Simulation summary

r²SCAN+U predicts that strontium nickel uranium oxide (Sr2NiUO6) in P2_1/c has a magnetization M of 0.00 μB/atom.